DFT results

the reaction SiH3CH3* → CH3* + SiH3* on Si-terminated TaSi2(10-12) precovered with 9.2 Cl per nm², 1.53 nm² cell
functional: optB88-vdW//rev-vdW-DF2
remark: not checked against measurements; the surface itself rearranges; the layer rearranges into a higher form than its reference, and a lower one may exist; the layer has a lower arrangement that the search missed; may include a further rebuilding of the surface; the layer is metastable
energy change of the surface reaction, each species adsorbed on its own: 1.50 eV

dissociation of adsorbed CH<sub>3</sub>CH<sub>2</sub>OH into adsorbed CH<sub>3</sub>CHOH and H on Cl-precovered Ir(111) (7.8 Cl atoms per nm²), lateral cell area: 1.03 nm²
functional: optB88-vdW//rev-vdW-DF2
remark: not checked against measurements; the layer rearranges into a higher form than its reference, and a lower one may exist; the search may have missed a lower arrangement of the layer
energy change of the surface reaction, each species adsorbed on its own: 0.82 eV

otherwise uncovered (110) surface of InP, reaction Cl* + H* → HCl(g) (recombinative desorption) at two bonded surface atoms (In-Cl and P-H), lateral cell area of 1.47 nm²
functional: ωB97M-V//r2SCAN+rVV10
remark: not checked against measurements
reaction energy to the separated products: 1.56 eV
ΔE(ads. products), pre-desorption reaction energy: 1.19 eV
energy cost of desorbing the gaseous product from the surface: 0.37 eV

amorphous-phase HfSiO<sub>4</sub>, reaction Si-O + H2S → Si-SH + H-O of one molecule with one Si-O bond, minimum over the sampled bonds of this type
functional: PBE0-D3(BJ) on r2SCAN+rVV10 geometries
remark: the same calculation in r2SCAN+rVV10 missed its lab check on reaction energies; a learned potential made the glass; the search is unsure in glasses with a metal; the attacked bond doesn't fully break
overall reaction energy from the free gas molecule and guest-free glass to the product (negative if downhill): -0.40 eV